DFT results

## CaV₅O₇ (P2₁)
r2SCAN+U results
volume: 10.4 Å³ per atom

## Ta₄Ge (R3̄m)
DFT (r2SCAN) results
volume: 17.5 Å³ per atom

## In₃Ge₂ (P3̄m1)
DFT (r2SCAN) results
volume: 26.9 Å³ per atom

## LaSbTe₃ (P2₁)
r2SCAN+rVV10 results
volume: 32.6 Å³ per atom